First-principles data

molybdenum mononitride [Pnma], phosphorus interstitial, a further low-energy defect structure, host N dislodged to an off-lattice position by P taking its site, 6 Mo and 7 N around the P atom, which lies 0.07 Å from the closest ideal N site; r2SCAN (remark: not checked against measurements; the small cell strains the interstitial, raising its energy); relative energy (above r2SCAN's most stable site, which has P next to 6 Mo and 7 N, host N displaced off the lattice sites; without zero-point energy): 0.03 eV